Computed values

r2SCAN gives Bi1 O8 Pt3 [P6₃mc] (for T = 300 K) a median speed of the phonons responsible for heat conduction along the hardest heat-flow direction of 1.1 km/s and a median relaxation time τ of the heat carriers in the most thermally resistive direction of 61 ps.
r2SCAN+rVV10 gives Br1 F6 O2 Sb1 [P2/c] (remark: without LO-TO splitting) a highest-frequency Γ mode without LO–TO splitting of 1007 cm-1.
r2SCAN gives Sr5(AsO4)3F [P63/m] a Sr-projected mean phonon frequency of 135 cm-1, an As-projected mean phonon frequency of 332 cm-1, an O-projected mean phonon frequency of 432 cm-1 and a F-projected mean phonon frequency of 216 cm-1.
r2SCAN gives Li4 Np1 O5 [I4/m] a mean Li on-site force constant of 50 N/m, a mean Np on-site force constant of 735 N/m and a mean O on-site force constant of 167 N/m.
r2SCAN+rVV10 predicts that Dy1 H6 O6 P3 [C2/m] has a minimum hydrogen–phosphorus bond distance d_min of 1.40 Å, a minimum phosphorus–oxygen bond distance d_min of 1.51 Å and a minimum dysprosium–oxygen bond distance d_min of 2.23 Å.
r2SCAN gives Ga2 S2 Se1 [Imm2] (for T = 600 K) a cubic anharmonicity of the forces at classical thermal amplitudes as a percentage of the harmonic term of 25, a percentage contribution of four-phonon processes to the scattering of heat-carrying phonons of 24 and a percent of lattice heat conduction due to interband phonon tunneling of 2.
r2SCAN gives B1 S3 Y1 [P2₁/c] (for T = 300 K) a cubic anharmonicity of the forces at classical thermal amplitudes as a percentage of the harmonic term of 16, a percentage contribution of four-phonon processes to the scattering of heat-carrying phonons of 5 and a percent of lattice heat conduction due to interband phonon tunneling of 9.
r2SCAN gives zinc monoxide [P3m1] (remark: signs depend on the cell's orientation) a piezoelectric coefficient e15 of -0.50 C m⁻², a piezoelectric coefficient e22 of 0.00 C m⁻², a piezoelectric coefficient e31 of -0.59 C m⁻² and a piezoelectric coefficient e33 of 1.17 C m⁻².
r2SCAN predicts that F7 La1 Sn1 [P2₁/c] (for T = 300 K) has a lattice component of thermal conductivity (κl) of 1.7 W/(m K), a phonon thermal conductivity of the isotopically pure crystal of 1.7 W/(m K), a κL at 100 nm grain size of 1.4 W/(m K), a lattice thermal diffusivity αL of 0.79 mm²/s, a constant-volume volumetric heat capacity ρc_v of 2.16 MJ/(m³ K) and a Cv-weighted anharmonic phonon linewidth as % of frequency of 4.0.
r2SCAN+U predicts that Mg3Fe2O7 [Cmc21] has a maximum phonon wavenumber of 702 cm-1, a highest LO phonon frequency at Γ of 692 cm-1, a phonon band centre of 374 cm-1, a Debye temperature from the mean lattice vibrational frequency of 717 K, a max. phononic bandgap width of 0 cm-1 and a ZPE of 69.5 meV per atom.
r2SCAN+rVV10 gives Br3 Gd2 N1 [P-1] a phonon contribution to the Helmholtz free energy (T = 50 K) of 31 meV per atom, a phonon contribution to the Helmholtz free energy (T = 100 K) of 26 meV per atom, a phonon contribution to the Helmholtz free energy (T = 200 K) of 2 meV per atom, a phonon contribution to the Helmholtz free energy (T = 298 K) of -32 meV per atom, a phonon contribution to the Helmholtz free energy (T = 600 K) of -180 meV per atom and a phonon contribution to the Helmholtz free energy (T = 1000 K) of -433 meV per atom.
r2SCAN gives Ge1 O12 Pb2 Se4 [P2₁/c] (for T = 300 K) a cubic anharmonicity of the forces at classical thermal amplitudes as a percentage of the harmonic term of 15, a percentage contribution of four-phonon processes to the scattering of heat-carrying phonons of 10 and a percent of lattice heat conduction due to interband phonon tunneling of 20.
HSE06 with spin–orbit coupling predicts that electrons in the conduction band of In1 Nb1 O3 [R-3] has a Seebeck coefficient (1e+18 cm⁻³ doping, 600 K) of -770 μV/K, a Seebeck coefficient (1e+19 cm⁻³ doping, 600 K) of -571 μV/K, a Seebeck coefficient (1e+20 cm⁻³ doping, 600 K) of -373 μV/K and a Seebeck coefficient (1e+21 cm⁻³ doping, 600 K) of -173 μV/K.
r2SCAN+rVV10 and HSE06 predicts that C12H16CoN2O8 [Imm2] has an optical permittivity ε_opt of 2.73, a RI of 1.65, a Δn of 0.171 and an electronic polarizability of 29.5 Å³ per formula unit.
HSE06 with spin–orbit coupling predicts that holes in MgPtO3 [R3c] has a peak τ-scaled power factor σS²/τ at 300 K of 16 ×10¹⁰ W/(m K² s), a peak τ-scaled power factor σS²/τ at 600 K of 25 ×10¹⁰ W/(m K² s) and a peak τ-scaled power factor σS²/τ at 900 K of 26 ×10¹⁰ W/(m K² s).
r2SCAN and r2SCAN+rVV10 gives antarcticite (CaCl₂·6H₂O) a largest electro-optic tensor element rij of 1.24 pm/V, a (n³r)_max of 4.74 pm/V and a largest electro-optic n³r normalised to the permittivity along the field of 0.86 pm/V.